DFT results

When rhombohedral Al$_{7}$N$_{5}$As$_{2}$ [R3m] is calculated with LDA, the density of states N(E) averaged over approximately E$_{F}$ ± 0.4 eV is 0.173 states/eV per atom.